DFT results

TaMo3Ge4Si4 [Pm, monoclinic], neutral silicon vacancy (next to 3 Ge, 3 Mo, 2 Si and 2 Ta), 24-atom cell, from the pure elements by r²SCAN -> formation energy 3.85 eV